{"formula": "reaction of SiH3-Br with aqueous H3O⁺ that breaks the Si-Br bond by acid hydrolysis", "case": "3 further explicit waters, etchant at 1 mol/L, associative path", "xc": "ωB97M-V/C-PCM//B3LYP-D4", "remark": "this method missed its lab check; no saddle was found, so a constrained structure stands in for it; probably too high, as the hydronium must stay beside the bond", "activation free energy from the separated reactants to the first transition state (Si–O bond formation) at 25 °C [kJ mol⁻¹]": 64.8}
{"formula": "the aqueous oxidation of the In-As bond of InCl2(H2O)-AsH2 (a cluster model of InAs) by H2O2", "case": "3 further explicit waters, etchant at 1 mol/L, multistep oxidation", "xc": "ωB97M-V/SMD//B3LYP-D4", "remark": "this method missed its lab check; probably too high, as this functional overestimates saddles with a long O-O bond; includes the metal's uptake of water; the metal may hold too few waters", "Gibbs energy of the first transition state relative to the separated reactants (As-O forms, O-O breaks and 3 H transfers, 25 °C) [kJ/mol]": 116.6}
{"formula": "H3PO4-promoted aqueous Si–Br hydrolysis in Si(SiH3)3–Br (a model cluster for Si after halogen etching)", "case": "3 further explicit waters, etchant at 1 mol/L, associative path", "xc": "LC-ωPBE-D3(BJ)/SMD//B3LYP-D4", "remark": "this method missed its lab check; no saddle was found, so a constrained structure stands in for it", "activation free energy from the separated reactants to the first transition state (Si–O bond formation) at 25 °C [kJ mol⁻¹]": 38.2}
{"formula": "the aqueous cleavage of the Si-Si bond of SiH2(OH)-Si(SiH3)2GeH3 (a cluster model of SiGe) by HF2⁻", "case": "3 further explicit waters, etchant at 1 mol/L, associative path", "xc": "ωB97M-V/SMD//B3LYP-D4", "remark": "this method missed its lab check; no saddle was found, so a constrained structure stands in for it", "G(TS1) − ΣG(isolated reactants) at 25 °C (Si–O bond formation and 2 H transfers) [kJ mol⁻¹]": 74.7}